DFT results

CH3CH2I* dissociation to CH3CHI* + H* on CO/Rh(111) with 9.9 CO species/nm², surface cell area 1.01 nm² by rev-vdW-DF2 (remark: this method missed its lab check on clean surfaces' barriers; the clean surface's value is doubtful) → energy of the transition state less that on the clean surface, both relative to the gas 1.36 eV
Langmuir–Hinshelwood step MoOCl3* + B* → MoOCl2* + BCl* on the (110) surface of Mo precovered with 23.2 B per nm², surface cell area 1.12 nm² by r2SCAN+rVV10//rev-vdW-DF2 (remark: the same calculation in rev-vdW-DF2 missed its lab check on clean surfaces' barriers; the clean surface's value is doubtful) → energy of the transition state less that on the clean surface, both relative to the gas 1.22 eV
HCOOH* dissociation to COOH* + H* on CO/Ru(10-15) with 8.9 CO species/nm², surface cell area 1.35 nm² by rev-vdW-DF2 (remark: this method missed its lab check on clean surfaces' barriers; the barrier may be too high, as the path starts above the reactants' lowest state; the layer rearranges into a higher form than its reference, and a lower one may exist; the search may have missed a lower arrangement of the layer; the clean surface's value is doubtful) → energy of the transition state less that on the clean surface, both relative to the gas 0.76 eV
reaction MoO2Cl2* + Si* → MoO2Cl* + SiCl* on Si-terminated Mo3Si(110) precovered with 11.8 O per nm², surface cell area 1.35 nm² by RPBE//rev-vdW-DF2 (remark: the layer has a lower arrangement that the search missed; the barrier may be too high, as the path starts above the reactants' lowest state; the surface itself rearranges; the layer rearranges into a higher form than its reference, and a lower one may exist) → energy of the transition state less that on the clean surface, both relative to the gas 5.82 eV
NH3(ads) → NH2(ads) + H(ads) on Me-amd-precovered (2.5 nm⁻²) Ir(111), 1.61 nm² cell, Me-amd: N,N'-dimethylacetamidinate by optB88-vdW//rev-vdW-DF2 (remark: the same calculation in rev-vdW-DF2 missed its lab check on clean surfaces' barriers; the clean surface's cell may differ in width) → energy of the transition state less that on the clean surface, both relative to the gas 0.21 eV
TaI5* → TaI4* + I* over Si-terminated TaSi2(10-12) in the presence of 3.9 N(CH3)2 per nm², surface cell area 1.53 nm² by optB88-vdW//rev-vdW-DF2 (remark: the same calculation in rev-vdW-DF2 missed its lab check on clean surfaces' barriers; the surface itself rearranges; the clean surface was searched harder than the layer; it binds differently on the clean surface; the clean surface's value is doubtful) → energy of the transition state less that on the clean surface, both relative to the gas 1.88 eV
reaction SiCl* → Cl* + Si* on Si-terminated tetragonal WSi2(112) precovered with 12.1 O per nm², surface cell area 1.24 nm² by r2SCAN+rVV10//rev-vdW-DF2 (remark: the same calculation in rev-vdW-DF2 missed its lab check on clean surfaces' barriers; the barrier may be far too high, as the path may not begin at the reactant's lowest pose; the saddle has no imaginary mode on a rigid slab; the surface itself rearranges; the layer rearranges into a higher form than its reference, and a lower one may exist; may include a further rebuilding of the surface) → energy of the transition state less that on the clean surface, both relative to the gas 0.63 eV
reaction Ru(tmm)(CO)3* → Ru(tmm)(CO)2* + CO* on Al-terminated RuAl(100) precovered with 14.9 Al per nm², 1.61 nm² cell, tmm: trimethylenemethane by optB88-vdW//rev-vdW-DF2 (remark: the same calculation in rev-vdW-DF2 missed its lab check on clean surfaces' barriers; the saddle has no imaginary mode on a rigid slab; the surface itself rearranges; the layer is metastable; it binds differently on the clean surface) → energy of the transition state less that on the clean surface, both relative to the gas -1.23 eV
the reaction MoCl4* + Si* → MoCl3* + SiCl* on Si-terminated tetragonal MoSi2(112) precovered with 16.9 Si per nm², 1.24 nm² cell by rev-vdW-DF2 (remark: this method missed its lab check on clean surfaces' barriers; the layer has a lower arrangement that the search missed; the surface itself rearranges; the layer rearranges into a lower form than its reference; the clean surface's value is doubtful) → energy of the transition state less that on the clean surface, both relative to the gas -0.20 eV
reaction TiF4* → TiF3* + F* on Al-terminated γ-TiAl(110) precovered with 8.8 CH3 per nm², surface cell area 1.37 nm² by optB88-vdW//rev-vdW-DF2 (remark: the same calculation in rev-vdW-DF2 missed its lab check on clean surfaces' barriers; the layer has a lower arrangement that the search missed; the barrier may be too high, as the path starts above the reactants' lowest state; the surface itself rearranges; the layer rearranges into a higher form than its reference, and a lower one may exist; the search may have missed a lower arrangement of the layer; may include a further rebuilding of the surface; the layer is metastable) → energy of the transition state less that on the clean surface, both relative to the gas 1.25 eV
reaction SiH2I2* → SiH2I* + I* on Si-terminated PtSi(011) (axes b < a < c) precovered with 4.4 PF3 per nm², surface cell area 1.58 nm² by optB88-vdW//rev-vdW-DF2 (remark: the same calculation in rev-vdW-DF2 missed its lab check on clean surfaces' barriers; the layer has a lower arrangement that the search missed; the surface itself rearranges; the layer rearranges into a higher form than its reference, and a lower one may exist; the search may have missed a lower arrangement of the layer; it binds differently on the clean surface) → energy of the transition state less that on the clean surface, both relative to the gas 0.41 eV
Ni(iPr-amd)2* → Ni(CH3CH(CH2)NC(CH3)NCH(CH3)CH3)(iPr-amd)* + H* on Al/Ni-terminated NiAl(110) in the presence of 1.8 preadsorbed CH3CH(CH2)CH3 per nm², 1.64 nm² cell, iPr-amd: N,N'-diisopropylacetamidinate by r2SCAN+rVV10//rev-vdW-DF2 (remark: the same calculation in rev-vdW-DF2 missed its lab check on clean surfaces' barriers; the clean surface was searched harder than the layer; it binds differently on the clean surface) → energy of the transition state less that on the clean surface, both relative to the gas 0.64 eV
reaction H2* → 2 H* on Ru/Si-terminated CsCl-type RuSi(110) precovered with 14.4 Si per nm², surface cell area 0.97 nm² by r2SCAN+rVV10//rev-vdW-DF2 (remark: the same calculation in rev-vdW-DF2 missed its lab check on clean surfaces' barriers; it binds differently on the clean surface) → energy of the transition state less that on the clean surface, both relative to the gas 1.15 eV
surface reaction Si3H8(a) → SiH3SiH2(a) + SiH3(a) on Si-terminated NbSi2(10-12) with Cl preadsorbed at 9.1 atoms nm⁻², surface cell area 1.53 nm² by RPBE//rev-vdW-DF2 (remark: the layer has a lower arrangement that the search missed; the surface itself rearranges; the layer rearranges into a higher form than its reference, and a lower one may exist; the search may have missed a lower arrangement of the layer; may include a further rebuilding of the surface; getting through the layer probably has a higher barrier; only an estimate, as no saddle converged; it binds differently on the clean surface; the clean surface's value is doubtful) → energy of the transition state less that on the clean surface, both relative to the gas 3.02 eV
the reaction SiH4* → SiH3* + H* on Si-terminated MnP-type RhSi(011) (axes b < a < c) precovered with 4.4 CH2CHCH2 per nm², 1.58 nm² cell by optB88-vdW//rev-vdW-DF2 (remark: the same calculation in rev-vdW-DF2 missed its lab check on clean surfaces' barriers; the saddle has no imaginary mode on a rigid slab; the saddle is mainly another motion than the bond's breaking; it binds differently on the clean surface) → energy of the transition state less that on the clean surface, both relative to the gas 0.88 eV
reaction TaI* → Ta* + I* on Al-terminated Al3Ta(110) precovered with 9.3 C per nm², surface cell area 1.4 nm² by rev-vdW-DF2 (remark: this method missed its lab check on clean surfaces' barriers; the layer has a lower arrangement that the search missed; the surface itself rearranges; counts from the reactant's rearranged layer; the search may have missed a lower arrangement of the layer; may include a further rebuilding of the surface) → energy of the transition state less that on the clean surface, both relative to the gas -2.46 eV